Calculated properties

According to r²SCAN on r²SCAN+rVV10 geometries, a surface N atom (bonded to 2 H and Si, and to Hf of the adsorbate; 0.1 Å above the adsorbate-free surface's top heavy atom) beside the adsorbed product of the step N-Hf(NEtMe)3* + NH3 → N-Hf(NH2)(NEtMe)2* + HNEtMe (earlier: Hf(NEtMe)4 binds at N-H and loses NEtMe as HNEtMe) on β-Si$_{3}$N$_{4}$(0001) (6.0 NH$_{2}$/nm², 6.0 NH/nm²) (adsorbate coverage of 0.67 per nm²) (remark: the product may have lower forms) has a Bader charge of N (ground state) of -1.61 e and a Bader charge of N (with the core hole, counting its charge) of -1.44 e.